Calculated properties

formula & space group & system & theory & remark & substitution energy [eV] \\
\hline
B$_2$GaMg$_2$Rh$_5$ & P4/mbm, No. 127 & substitutional Cd impurity at the Ga site (Cd$_\text{Ga}$), 1 in 4 & LDA & doubtful: it includes the strain energy of another functional's geometry & 1.77 \\
Al$_2$BaS$_2$Se$_2$ & Cccm, No. 66 & substitutional P impurity at the S site (P$_\text{S}$), 1 in 8 & HSE06 & - & 2.97 \\
Al$_2$NiPt$_3$ & C2/m, No. 12 & substitutional Ir impurity at the Pt site (Ir$_\text{Pt}$) (next to 6 Al, 2 Ni and 4 Pt), 1 in 18 & r2SCAN & - & 0.47 \\
Au$_4$BiInSb$_2$ & I4/mmm, No. 139 & substitutional Ag impurity at the Bi site (Ag$_\text{Bi}$), 1 in 4 & r²SCAN+SOC & doubtful & 0.25 \\
AgPt$_6$Sn & P4/mmm, No. 123 & substitutional Mg impurity at the Ag site (Mg$_\text{Ag}$), 1 in 4 & r²SCAN+SOC & - & -2.61 \\
ε-titanium monoxide & - & substitutional Ni impurity at the Ti site (Ni$_\text{Ti}$) (6-fold site), 1 in 18 & r2SCAN & - & 4.00 \\
PtRh$_2$Sc & P4/mmm, No. 123 & substitutional Zr impurity at the Sc site (Zr$_\text{Sc}$), 1 in 8 & PET-MAD-S 1.6 (machine-learned potential) & - & -0.35 \\
Au3Ag7 & P-1 & Pt substituting for Au (next to 10 Ag and 2 Au), 1 in 9 & r2SCAN & - & 0.10 \\
silver gallium telluride & I-42d, No. 122 & substitutional P impurity at the Ga site (P$_\text{Ga}$), 1 in 8 & PBEsol+D3(BJ) & doubtful: it includes the strain energy of another functional's geometry & 2.29 \\
ScGaAl4N6 & P3m1 & P substituting for N (site 2 of 6), 1 in 24 & HSE06 & doubtful: it includes the strain energy of another functional's geometry & 4.08 \\
tetradymite-type Sb$_2$SeTe$_2$ & - & substitutional Mo impurity at the Sb site (Mo$_\text{Sb}$), 1 in 14 & PET-OMat-S (machine-learned potential) & doubtful: it includes the strain energy of another functional's geometry & 0.76 \\
GeO$_8$Zr$_3$ & I-42m, No. 121 & substitutional Ti impurity at the Zr site (Ti$_\text{Zr}$) (8-fold site), 1 in 12 & r2SCAN & - & 2.46 \\
HgO & P3221 & Ni substituting for Hg, 1 in 12 & r²SCAN+rVV10 & doubtful & -0.44 \\
SbScSr & I4/mmm, No. 139 & substitutional Hf impurity at the Sc site (Hf$_\text{Sc}$), 1 in 10 & GAM & doubtful: it includes the strain energy of another functional's geometry & 0.86 \\
Rh$_3$Sn & I4/mmm, No. 139 & substitutional Bi impurity at the Sn site (Bi$_\text{Sn}$), 1 in 8 & LDA & doubtful: it includes the strain energy of another functional's geometry & 1.50 \\
cesium magnesium iodide & P6$_3$/mmc, No. 194 & substitutional Te impurity at the I site (Te$_\text{I}$), 1 in 18 & PBEsol & - & 2.31 \\
tantalum triselenide & P2$_1$/m, No. 11 & substitutional Sr impurity at the Ta site (Sr$_\text{Ta}$) (site 1 of 2), 1 in 12 & HSE06 & doubtful: it includes the strain energy of another functional's geometry & 0.78 \\
indium germanate & Fd-3m, No. 227 & substitutional Pt impurity at the In site (Pt$_\text{In}$), 1 in 8 & r2SCAN & - & 4.48 \\
tetragonal scheelite BiVO4 & I41/a & Co substituting for Bi, 1 in 4 & PBEsol & - & 3.66 \\
NaAg2TlSe2 & P-3m1 & Br substituting for Se, 1 in 18 & SCAN+rVV10 & doubtful: it includes the strain energy of another functional's geometry & -0.03 \\
K2N2F & P-1 & P substituting for N, 1 in 14 & HSE06 & - & -0.15 \\
SnB2O3F2 & P31m & Ge substituting for Sn, 1 in 8 & vdW-DF & doubtful: it includes the strain energy of another functional's geometry & 0.72 \\
copper aluminum diselenide & P4$_2$/m, No. 84 & substitutional Cd impurity at the Cu site (Cd$_\text{Cu}$), 1 in 8 & PBEsol & - & 0.52 \\
pyrite-type PbO2 & Pa-3 & Al substituting for Pb, 1 in 16 & GAM & doubtful: the cell isn't fully relaxed & -1.56 \\